Calculated properties

compound; case; functional; remark; calculated mean energy of the lowest majority-spin Mn d level in the gap above the valence band edge [eV]; calculated bottom of the lowest majority-spin Mn d level in the gap (above the valence band edge) [eV]; calculated upper bound of the lowest majority-spin Mn d level within the band gap, measured from the VBM [eV]; occupation of the lowest Mn d gap level in the majority-spin channel [%]; share on Mn of the lowest majority-spin Mn d level in the gap [%]
β-Ga₂O₃ (C2/m) with substitutional Mn_Ga at a concentration of 1.6×10²¹ cm⁻³ (4.17% of Ga sites); periodically repeated neutral dopants, site with 6 O neighbors and point symmetry m, r2SCAN lattice constants of the pristine host, no SOC; HSE06 on r2SCAN geometries; "not checked against measurements; another form is close in energy, and other methods may prefer it"; 1.24; 1.15; 1.32; 100; 46